crystal  space group  system  theory  remark  result
monoclinic Au3CoCu2Sn6  C2/m, No. 12  (100) face, t_film = 19.4 Å  DFT-r2SCAN  -  ⟨dNN⟩ 2.635 Å; geometric slab thickness excluding atomic radii 18.27 Å; shortest interatomic distance 2.530 Å
orthorhombic InLi2ScTe4  Fdd2, No. 43  -  DFT-r2SCAN  doubtful: the gap is so narrow that the bands may be inverted  electron band mass 0.15 m_e
MoCoGa  I4mm  -  optPBE-vdW  -  density of electronic states g(E) within roughly 0.4 eV on either side of the Fermi level 0.695 states/eV per atom; spin polarisation in the vicinity of the Fermi level 5.34 %; largest local magnetic moment (spin contribution) 0.223 μ_B
rhombohedral CuLaS2  R-3m, No. 166  -  GW (G0W0@r2SCAN)  -  median photon energy of the optical transitions 6.396 eV
hexagonal Hf3N4Sr  P63/mmc, No. 194  V(N)^0 (3-fold site), 48-atom supercell  DFT-r2SCAN  -  density of electronic states g(E) within roughly 0.4 eV on either side of the Fermi level 0.260 states/eV per atom
PdAgS4  P2/c  (010) surface, 3.9 Å film  HISS  -  computed band gap Eg 0.00 eV
monoclinic O10SnTi2Zn2Zr  Cm, No. 8  -  DFT-PBEsol  -  enthalpy of formation -2.45 eV atom⁻¹
AgNi2GaF8  Cmmm  (100) surface, 10.0 Å film  r2SCAN+rVV10  -  net magnetic moment μ 0.33 Bohr magnetons per atom